[HSEsol+SOC] Ta2Cr [I4/mmm], +1% uniaxial strain along [110], other dimensions held: density of states within about 0.2 eV of the Fermi level = 0.734 states/eV per atom, mean Fermi velocity = 4.771 10⁵ m/s, energy relative to the unstrained cell = 1.227 meV/atom, uniaxial stress, positive in tension = 2.549 GPa
[GGA-PBEsol] TiCoCuIr [F-43m]: density of states within about 0.2 eV of the Fermi level = 1.427 states/eV per atom, mean Fermi velocity = 1.655 10⁵ m/s, spin polarisation near the Fermi level = -30.09 %, largest spin moment on one atom = 1.232 μB
[GGA-PBEsol] Nb3B4 [Immm]: density of states within about 0.2 eV of the Fermi level = 0.288 states/eV per atom
[r2SCAN+rVV10] Cd3SeTe2 [P-3m1]: density of states within about 0.2 eV of the Fermi level = 0.308 states/eV per atom, shear modulus (Hill average) = 27.55 GPa, Young's modulus (Hill average) = 71.88 GPa, Poisson's ratio (Hill average) = 0.305, longitudinal speed of sound in a polycrystal = 3.711 km/s, transverse speed of sound in a polycrystal = 1.967 km/s